Simulation summary

Calculations on HfCl4 adsorbed on a full inhibitor layer of aniline (bound by aniline → aniline*; 3.3 per nm²), less one molecule per cell, on non-crystalline HfO2 with an areal fluorine density of 6.7 atoms nm⁻² (surface cell area 1.19 nm², p = 10 Pa) with transition-state theory on ωB97M-V//r2SCAN+rVV10 (remark: not checked against measurements; it binds more strongly between the inhibitors; one patch of a glass that a learned potential made; the slab has a lower form; with estimated vibrations) yield a log10 of the fractional coverage of physisorbed or chemisorbed intact molecules in equilibrium with the gas at 250 °C, not counting reactions of -0.2.